{"formula": "TiCl4 adsorbed on AlN(0001) with OH on 3/4 of the top Al atoms and H2O on the remaining 1/4", "case": "not dissociated, surface concentration 1.00E14 cm-2", "xc": "ωB97M-V//r²SCAN+rVV10", "remark": "not checked against measurements; the slab has an unscreened polarization field; the surface is metastable, as it has a lower form; a bond of the surface opens", "adsorption energy, defined as E(adsorbate/surface) − E(surface) − E(free adsorbate) [eV]": -0.47}
{"formula": "HfI4 on mixed F/NH-terminated β-Si3N4(0001), 6.0 F and 6.0 NH per nm²", "case": "not dissociated, surface concentration 0.67E14 cm-2", "xc": "RPBE-D3//r²SCAN+rVV10", "remark": "not checked against measurements", "adsorption energy, defined as E(adsorbate/surface) − E(surface) − E(free adsorbate) [eV]": -0.55}
{"formula": "HCOOH adsorbed on hydroxylated monoclinic ZrO2(-111), with 4.5 bridging OH per nm²", "case": "coverage 0.75 per nm², intact", "xc": "rev-vdW-DF2//r²SCAN+rVV10", "remark": "not checked against measurements; at best metastable, as a reacted form is lower in r2SCAN+rVV10; a bond of the surface opens", "adsorption energy, defined as E(adsorbate/surface) − E(surface) − E(free adsorbate) [eV]": -0.88}
{"formula": "Ru(acac)2(CO)2 adsorbed on Ru(0001) precovered with 5.0 H per nm²", "case": "1.59 nm² cell, acac: acetylacetonate", "xc": "rev-vdW-DF2", "remark": "this method missed its lab check on clean surfaces; the search may have missed a lower arrangement of the layer", "energy of adsorption (negative = exothermic) [eV]": -2.68, "ΔΔE_ads vs. clean surface (positive = weaker binding) [eV]": 0.20}
{"formula": "InMe3 adsorbed on Si(100)-(2×1), with one OH and one H on each dimer, and every OH on the same side of the row", "case": "not dissociated, surface concentration 0.85E14 cm-2", "xc": "ωB97M-V//r²SCAN+rVV10", "remark": "not checked against measurements", "adsorption energy, defined as E(adsorbate/surface) − E(surface) − E(free adsorbate) [eV]": -0.95}
{"formula": "SiH3Cl adsorbed on Si-terminated CoSi2(111)", "xc": "r²SCAN+rVV10//rev-vdW-DF2", "remark": "the same calculation in rev-vdW-DF2 missed its lab check", "energy of adsorption (negative = exothermic) [eV]": -0.29, "formation energy (gas-phase references: SiH4, HCl, H2) [eV]": -1.08}
{"formula": "HN(CH3)2 adsorbed on Si-terminated tetragonal MoSi2(112) precovered with 2.4 N(CH3)2 per nm²", "case": "simulation cell of 1.24 nm² in the surface plane", "xc": "r²SCAN+rVV10//rev-vdW-DF2", "remark": "the same calculation in rev-vdW-DF2 missed its lab check on clean surfaces", "energy of adsorption (negative = exothermic) [eV]": -1.46, "ΔΔE_ads vs. clean surface (positive = weaker binding) [eV]": 0.10}
{"formula": "H2 adsorbed on Al/Ir-terminated IrAl(110)", "xc": "optB88-vdW//rev-vdW-DF2", "remark": "the same calculation in rev-vdW-DF2 missed its lab check", "energy of adsorption (negative = exothermic) [eV]": -0.06}
{"formula": "AlMe3 adsorbed on Co(0001), with a full layer of H in fcc hollows", "case": "not dissociated, surface concentration 1.19E14 cm-2", "xc": "rev-vdW-DF2", "remark": "not checked against measurements; counts from the monomer, though the vapour can be largely dimers", "adsorption energy, defined as E(adsorbate/surface) − E(surface) − E(free adsorbate) [eV]": -0.50}
{"formula": "dicobalt hexacarbonyl tert-butylacetylene adsorbed on Si0.5Ge0.5(100)-(2×1), with one H on each dimer atom", "case": "not dissociated, surface concentration 0.41E14 cm-2", "xc": "HSE06-D3//r²SCAN+rVV10", "remark": "not checked against measurements; one random arrangement of the alloy", "adsorption energy, defined as E(adsorbate/surface) − E(surface) − E(free adsorbate) [eV]": -0.73}
{"formula": "adsorbed CH2CCHCCH on Mo(111)", "xc": "optB88-vdW//rev-vdW-DF2", "remark": "the same calculation in rev-vdW-DF2 missed its lab check", "energy of adsorption (negative = exothermic) [eV]": -4.93, "formation energy referenced to gas-phase CH4 and H2 [eV]": 4.30}
{"formula": "AlMe3 adsorbed on hydroxylated bixbyite Y2O3(111), with 3.1 bridging OH per nm²", "case": "not dissociated, surface concentration 0.52E14 cm-2", "xc": "RPBE-D3//r²SCAN+rVV10", "remark": "not checked against measurements; counts from the monomer, though the vapour can be largely dimers", "adsorption energy, defined as E(adsorbate/surface) − E(surface) − E(free adsorbate) [eV]": -2.34}
{"formula": "ZrCl4 adsorbed on GaN(0001) with NH2 on 3/4 of the top Ga atoms and NH3 on the remaining 1/4", "case": "not dissociated, surface concentration 0.95E14 cm-2", "xc": "HSE06-D3//r²SCAN+rVV10", "remark": "not checked against measurements; the slab has an unscreened polarization field", "adsorption energy, defined as E(adsorbate/surface) − E(surface) − E(free adsorbate) [eV]": -1.97}
{"formula": "CH4 adsorbed on bare bixbyite In2O3(111)", "case": "coverage 0.56 per nm², intact", "xc": "r²SCAN+rVV10", "adsorption energy, defined as E(adsorbate/surface) − E(surface) − E(free adsorbate) [eV]": -0.32}
{"formula": "Ta(NtBu)(NEt2)3 adsorbed on bare cubic TaN(100), distorted", "case": "not dissociated, surface concentration 0.43E14 cm-2", "xc": "r²SCAN+rVV10", "remark": "this method missed its lab check; the thin slab distorts; the surface is metastable, as it has a lower form", "adsorption energy, defined as E(adsorbate/surface) − E(surface) − E(free adsorbate) [eV]": -3.88}
{"formula": "atomic I adsorbed on Ni/Si-terminated NiSi(111) precovered with 2.6 Si per nm²", "case": "1.16 nm² cell", "xc": "rev-vdW-DF2", "remark": "this method missed its lab check on clean surfaces", "energy of adsorption (negative = exothermic) [eV]": -2.49, "ΔΔE_ads vs. clean surface (positive = weaker binding) [eV]": 0.31}
{"formula": "RuCp2 adsorbed on bare wurtzite ZnO(10-10)", "case": "not dissociated, surface concentration 0.75E14 cm-2", "xc": "ωB97M-V//r²SCAN+rVV10", "remark": "not checked against measurements", "adsorption energy, defined as E(adsorbate/surface) − E(surface) − E(free adsorbate) [eV]": -1.09}
{"formula": "SiClF3 adsorbed on Co/Si-terminated CoSi(100)", "xc": "optB88-vdW//rev-vdW-DF2", "remark": "the same calculation in rev-vdW-DF2 missed its lab check", "energy of adsorption (negative = exothermic) [eV]": -0.48, "E_form using HF, SiH4, HCl and H2 gases as references [eV]": -5.30}
{"formula": "SiHCl3 adsorbed on the α-cristobalite SiO2 (101) surface (4.9 single silanols nm⁻²)", "case": "not dissociated, surface concentration 0.61E14 cm-2", "xc": "r²SCAN+rVV10", "remark": "this method missed its lab check", "adsorption energy, defined as E(adsorbate/surface) − E(surface) − E(free adsorbate) [eV]": -0.42}
{"formula": "OH adsorbed on bare α-MoO3(010)", "case": "coverage 0.77 per nm², intact", "xc": "rev-vdW-DF2//r²SCAN+rVV10", "remark": "not checked against measurements", "adsorption energy, defined as E(adsorbate/surface) − E(surface) − E(free adsorbate) [eV]": -0.22}
{"formula": "OsCp2 adsorbed on bare Cu(111)", "case": "coverage 1.14 per nm², intact", "xc": "r²SCAN+rVV10", "remark": "this method missed its lab check", "adsorption energy, defined as E(adsorbate/surface) − E(surface) − E(free adsorbate) [eV]": -0.77}
{"formula": "Zn(iPr)2 adsorbed on hydroxylated α-Al2O3(0001), with 15.3 bridging OH per nm²", "case": "not dissociated, surface concentration 0.73E14 cm-2", "xc": "r²SCAN+rVV10", "remark": "not checked against measurements", "adsorption energy, defined as E(adsorbate/surface) − E(surface) − E(free adsorbate) [eV]": -0.93}
{"formula": "B2H6 on amorphous HfO2 with 6.7 OH/nm²", "case": "not dissociated, surface concentration 0.84E14 cm-2", "xc": "RPBE-D3//r²SCAN+rVV10", "remark": "not checked against measurements; one small patch, and a learned potential made the glass", "adsorption energy, defined as E(adsorbate/surface) − E(surface) − E(free adsorbate) [eV]": -0.56}
{"formula": "H2O on Si-terminated tetragonal WSi2(112)", "xc": "optB88-vdW//rev-vdW-DF2", "remark": "the same calculation in rev-vdW-DF2 missed its lab check", "energy of adsorption (negative = exothermic) [eV]": -0.42}
{"formula": "SOCl2 adsorbed on bare anatase TiO2(101)", "case": "coverage 0.86 per nm², intact", "xc": "RPBE-D3//r²SCAN+rVV10", "remark": "not checked against measurements", "adsorption energy, defined as E(adsorbate/surface) − E(surface) − E(free adsorbate) [eV]": -0.53}
{"formula": "Al(C2H5)3/NiAl(110) (Al/Ni termination, Cp precoverage 3.0 nm⁻²)", "case": "simulation cell of 1.64 nm² in the surface plane", "xc": "RPBE//rev-vdW-DF2", "remark": "the same calculation in rev-vdW-DF2 missed its lab check on clean surfaces", "energy of adsorption (negative = exothermic) [eV]": 0.24}
{"formula": "SiMe2(NMe2)2 adsorbed on bare rutile SnO2(110)", "case": "not dissociated, surface concentration 0.78E14 cm-2", "xc": "r²SCAN+rVV10", "remark": "not checked against measurements; depends on the slab's thickness; at best metastable, as a reacted form is lower in r2SCAN+rVV10", "adsorption energy, defined as E(adsorbate/surface) − E(surface) − E(free adsorbate) [eV]": -2.36}
{"formula": "Al(C2H5)2Br on Al-terminated Al3Ta(110)", "xc": "optB88-vdW//rev-vdW-DF2", "remark": "the same calculation in rev-vdW-DF2 missed its lab check; some starts fell apart, so it may be short-lived", "energy of adsorption (negative = exothermic) [eV]": -1.73, "ΔE_form (ref. Al(s), HBr(g), CH4(g), H2(g)) [eV]": -0.23}
{"formula": "AlMe3 adsorbed on bare zinc-blende ZnS(110)", "case": "coverage 0.82 per nm², intact", "xc": "ωB97M-V//r²SCAN+rVV10", "remark": "the same calculation in r2SCAN+rVV10 missed its lab check; counts from the monomer, though the vapour can be largely dimers", "adsorption energy, defined as E(adsorbate/surface) − E(surface) − E(free adsorbate) [eV]": -1.16}
{"formula": "chd adsorbed on Si-terminated TiSi(210) (axes b < c < a)", "case": "chd: 1,3-cyclohexadiene", "xc": "RPBE//rev-vdW-DF2", "remark": "the same calculation in rev-vdW-DF2 missed its lab check", "energy of adsorption (negative = exothermic) [eV]": 0.14, "formation energy referenced to gas-phase CH4 and H2 [eV]": 7.40}
{"formula": "AlH3(N(CH3)3) adsorbed on Al-terminated RuAl(100) precovered with 2.5 acac per nm²", "case": "1.61 nm² cell, acac: acetylacetonate", "xc": "optB88-vdW//rev-vdW-DF2", "remark": "the same calculation in rev-vdW-DF2 missed its lab check on clean surfaces", "energy of adsorption (negative = exothermic) [eV]": -1.87}
{"formula": "CO adsorption on Ge(100)-2×1 with a single Cl on each atom of every dimer", "case": "not dissociated, surface concentration 0.78E14 cm-2", "xc": "HSE06-D3//r²SCAN+rVV10", "remark": "not checked against measurements", "adsorption energy, defined as E(adsorbate/surface) − E(surface) − E(free adsorbate) [eV]": -0.12}